Simulation summary

Task: estimate the PBEsol on r2SCAN geometries result for diffusion of interstitial Al in VN in P-6m2 (remark: not checked against measurements).
Answer: 3D migration barrier 2.51 eV and solution energy at the highest saddle point, relative to bulk Al 11.17 eV

Q: What does PBEsol on r2SCAN geometries give for vacancy-mediated migration of Al in Ti2N in P42/mnm (Ti-site substitutional–vacancy pair, vacancy also on the Ti site) (remark: not checked against measurements; activation energies built on it missed their lab check)?
A: The 3D migration barrier is 2.37 eV and the E_saddle,max (solute hops) − E_min (solute–vacancy pair) is 0.93 eV.